Ba8IrPdPt2 (Cmmm) / r²SCAN / absorption cross section per unit volume of a small sphere in water from 400 to 700 nm: 26 μm²/μm³ / absorption cross section per unit volume of a small sphere in water from 700 to 1350 nm: 7.6 μm²/μm³